First-principles data

The reaction CH2CH(CH3)2* → H* + CH2C(CH3)2(g) (β-hydride elimination; the group's β H atom goes to the Si atom that bore the alkyl) at the two atoms of one dimer (Si-CH2CH(CH3)2 and Si-H) on otherwise H-terminated Si(001)-(2×1) (2.36 nm² surface cell) was studied in HSE06-D3(BJ)//r2SCAN+rVV10 (remark: its k-points omit Γ, so the gap may be too wide), where its calculated thin-slab band gap including surface states before the reaction equals 2.41 eV, its E_HOMO − E_vac of the slab before the reaction step equals -5.51 eV, its slab LUMO energy relative to vacuum before the reaction step equals -3.10 eV, its calculated band gap of the thin slab at the transition state (surface states included) equals 1.56 eV, its calculated gap between the highest occupied and lowest unoccupied levels of the reacted thin slab (surface states included, any gaseous product removed) equals 2.41 eV and its top of the slab's occupied states referenced to vacuum after the step once any gaseous product has left equals -5.63 eV. The etch step (*O)2SiF2 + HBr(g) → (*O)SiBrF2 + *OH (HBr breaking the Si-O back bond; once the site has reacted with 1 HF) on amorphous SiO2 surface bearing 4.1 OH per square nanometer (attack on the 1.61 Å bond of the Si with pre-reaction bonds to F (1.57, 1.58 Å) and O (1.60, 1.61 Å), in a cell of 1.45 nm²) was studied in r2SCAN+rVV10 (remark: one patch of a glass that a learned potential made; one site of one small amorphous model; the surface is metastable, as it has a lower form), where its calculated band gap of the thin slab before the reaction step, including surface states equals 6.33 eV, its calculated thin-slab band gap including surface states at the transition state equals 5.16 eV and its calculated band gap of the thin slab with adsorbed products, including surface states equals 6.40 eV. The reaction N-SiH2Cl* + NH2 → N-SiHCl* + NH3 (hydrogen abstraction by a radical; following N-H* + SiH2Cl2 → N-SiH2Cl* + HCl; the grafted Si is bonded to one NH of the surface) on NH2/NH-terminated β-Si3N4(0001) (6.0 and 6.0 nm⁻², respectively) (1.50 nm² surface cell) was studied in HSE06-D3(BJ)//r2SCAN+rVV10, where its calculated thin-slab band gap including surface states before the reaction equals 4.44 eV, its E_HOMO − E_vac of the slab before the reaction step equals -5.32 eV, its slab LUMO energy relative to vacuum before the reaction step equals -0.88 eV, its calculated band gap of the thin slab at the transition state (surface states included) equals 2.14 eV, its calculated gap between the highest occupied and lowest unoccupied levels of the reacted thin slab (surface states included, any gaseous product removed) equals 2.82 eV and its top of the slab's occupied states referenced to vacuum after the step once any gaseous product has left equals -5.37 eV. The etch step (*Ge)2Si(OH)2 + H2O(g) → (*Ge)Si(OH)3 + *GeH (H2O breaking the Si-Ge back bond; once the site has reacted with 1 H2O) on Si0.5Ge0.5(100)-(2×1), with one H on each dimer atom (at the Si that starts bonded to O at 1.64, O at 1.65, Ge at 2.38 and Ge at 2.39 Å, whose 2.38 Å bond breaks, 1.22 nm² cell) was studied in HSE06-D3(BJ)//r2SCAN+rVV10 (remark: its k-points omit Γ, so the gap may be too wide; one random arrangement of the alloy), where its calculated band gap of the thin slab before the reaction step, including surface states equals 2.05 eV, its E_HOMO − E_vac of the slab before reaction equals -5.15 eV, its lowest unoccupied level of the slab relative to the vacuum level before reaction equals -3.10 eV, its calculated thin-slab band gap including surface states at the transition state equals 1.68 eV and its calculated band gap of the thin slab with adsorbed products, including surface states equals 2.14 eV.